Simulation summary

According to r²SCAN molecular dynamics, the recoil ejection of OH from the surface of hydroxylated α-Al2O3(0001), with 15.3 bridging OH per nm² (kick along the outward normal to the group OH as a whole, which has 2 O-Al bonds to the surface and whose O lies 0.86 Å below the highest atom, 1.37 nm² cell at 0 K, one trajectory after a recoil of 8.56 eV) (remark: the fragment may still share charge with the slab where its flight was stopped) has a height gain of the OH after 5.57 fs of 0.54 Å, a height gain of the OH after 11.6 fs of 1.07 Å, a height gain of the OH after 17.11 fs of 1.51 Å, a height gain of the OH after 24.38 fs of 2.03 Å, a height gain of the OH after 32.21 fs of 2.55 Å and a height gain of the OH after 39.7 fs of 3.01 Å.
According to r²SCAN molecular dynamics, the recoil ejection of OH from the surface of Si0.5Ge0.5(100), with OH on each dimer's Si and H on its Ge, on alternate sides of the row (kick along the outward normal to the group OH as a whole, which has 1 O-Si bond to the surface and whose O lies 0.57 Å below the highest atom, 1.22 nm² cell at 0 K, one trajectory after a recoil of 5.792 eV) has a height gain of the OH after 6.97 fs of 0.53 Å, a height gain of the OH after 15.38 fs of 1.04 Å, a height gain of the OH after 25.88 fs of 1.52 Å, a height gain of the OH after 40.88 fs of 2.03 Å and a height gain of the OH after 58.88 fs of 2.51 Å.